When gaseous NiOI (name: iodooxonickel) is calculated with binary-encounter-Bethe (BEB) theory on G0W0 levels//ωB97X-D3(BJ) (remark: not checked against measurements), the electron-impact TICS at 70 eV is 9.96 Å², the electron-impact TICS at 100 eV is 9.71 Å², the electron-impact TICS at 200 eV is 8.03 Å², the electron-impact TICS at 500 eV is 5.06 Å² and the electron-impact TICS at 1000 eV is 3.20 Å².
We ran binary-encounter-Bethe (BEB) theory on G0W0 levels//ωB97X-D3(BJ) on gaseous WHCl2 (name: dichlorohydridotungsten) (remark: not checked against measurements) and found that its electron-impact TICS at 70 eV is 12.9 Å², its electron-impact TICS at 100 eV is 12.3 Å², its electron-impact TICS at 200 eV is 9.49 Å², its electron-impact TICS at 500 eV is 5.45 Å² and its electron-impact TICS at 1000 eV is 3.27 Å².
We ran binary-encounter-Bethe (BEB) theory on G0W0 levels//ωB97X-D3(BJ) on gaseous P(SiH3) (name: (silyl)phosphorus) (remark: not checked against measurements) and found that its electron-impact TICS at 70 eV is 8.60 Å², its electron-impact TICS at 100 eV is 7.86 Å², its electron-impact TICS at 200 eV is 5.69 Å², its electron-impact TICS at 500 eV is 3.10 Å² and its electron-impact TICS at 1000 eV is 1.82 Å².